Simulation summary

* orthorhombic AlGaCuV (space group Pmmm): r²SCAN field gradient Vzz (Al) 2.46 ×10²¹ V/m², field gradient's asymmetry (Al) 0.53, quadrupole coupling size (Al) 8.70 MHz, highest NQR line (Al) 2.49 MHz